Simulation summary

## elementary step CCHCHCHC(C)CHC* + O* → CCHC(C)CHCCHC* + OH* on Ru(10-11)
optB88-vdW//rev-vdW-DF2 results
remark: the same calculation in rev-vdW-DF2 missed its lab check
activation barrier from the separately adsorbed reactants: 1.46 eV